Calculated properties

Within r2SCAN, iridium-193 Mössbauer spectra of Ag2F8IrPd (space group #2) is found to have an Ir isomer shift relative to Ir metal of -1.89 mm/s.

GaRh2V (space group #123) was studied in r2SCAN, where its elastic stiffness C11 equals 389 GPa, its elastic stiffness C12 equals 80.3 GPa, its elastic stiffness C13 equals 184 GPa, its elastic stiffness C33 equals 308 GPa, its elastic stiffness C44 equals 128 GPa and its elastic stiffness C66 equals 83.2 GPa.

Within r2SCAN, GaHfPdRh (space group #119) is found to have a resistivity–mean free path product along the worst axis of 83.7 ×10⁻¹⁶ Ω m².

Mn2Te4Ti (space group #12) was studied in r2SCAN, where its main component Vzz of the EFG tensor at Mn equals -0.84 ×10²¹ V/m², its EFG asymmetry (Mn) equals 0.52, its magnitude of the Mn quadrupole coupling constant equals 6.68 MHz, its highest-frequency Mn NQR line equals 1.91 MHz, its main component Vzz of the EFG tensor at Ti equals -2.27 ×10²¹ V/m² and its EFG asymmetry (Ti) equals 0.24.

Within r2SCAN, BaCu5Ga2 (space group #71) is found to have an ε″ (interband, 0.5 eV) of 72, an ε″ (interband, 0.75 eV) of 56, an ε″ (interband, 1 eV) of 41, an ε″ (interband, 1.25 eV) of 34, an ε″ (interband, 1.5 eV) of 30 and an ε″ (interband, 2 eV) of 9.3.

Within r2SCAN+U+rVV10, K2NiBr5 (space group P4/mmm) is found to have a dNN(Ni–Br) of 2.46 Å and a dNN(K–Br) of 3.48 Å.

Within r2SCAN, BiO6RuSr2 (space group #14) is found to have an electron effective mass along b of 0.60 mₑ, a me* (4° from [001]) of 0.65 mₑ and an effective mass of electrons at an angle of 4° to the normal of the (100) plane of 0.80 mₑ.

Within HSE06, Ca2V3O8 (space group C2/m) is found to have a theoretical E_gap of 2.5 eV.

Ir3Ni (space group #65) was studied in r2SCAN, where its resistivity–mean free path product along the worst axis equals 5.87 ×10⁻¹⁶ Ω m² and its transport spin polarization equals 0.0 %.

C11H19NO6 (space group #2) was studied in r2SCAN+rVV10 shifted to the HSE06 gap, where its index of refraction at 8° to the a-axis for a wavelength of 589 nm equals 1.56, its index of refraction at 589 nm along a principal axis tilted 37° from b equals 1.62 and its refractive index at 589 nm at 35° to the c axis equals 1.63.

Within r2SCAN, MnNi2Ge3 (space group Cmmm) is found to have a ⟨μ_spin(Mn)⟩ including induced moments of 2.61 μB.

Li8Hg3 (space group R-3m) was studied in r2SCAN, where its mean Bader atomic volume of lithium equals 4.0 Å^3 and its mean Bader atomic volume of mercury equals 52.5 Å^3.